CaMg4Ag5 (P4/mmm, No. 123) / r2SCAN / mean atoms-in-molecules (AIM) basin volume for Ca 14.6 Å³ / mean atoms-in-molecules (AIM) basin volume for Mg 6.5 Å³ / mean atoms-in-molecules (AIM) basin volume for Ag 30.6 Å³
Tl2BiInI6 (R3, No. 146) / r2SCAN+rVV10 / mean atoms-in-molecules (AIM) basin volume for Tl 35.5 Å³ / mean atoms-in-molecules (AIM) basin volume for Bi 24.8 Å³ / mean atoms-in-molecules (AIM) basin volume for In 28.8 Å³ / mean atoms-in-molecules (AIM) basin volume for I 52.0 Å³